Calculated properties

[r²SCAN] H/Si(110) with one H atop every surface Si atom, recoil ejection of H from the surface, H on top of the slab with 1 H-Si bond to the surface, kicked 25° off the outward normal along a random unobstructed azimuth, 1.25 nm² lateral cell, 0 K: H–Si bond length to the surface before the recoil = 1.49 angstrom, QTAIM charge of the kicked H atom prior to the kick = -0.61 e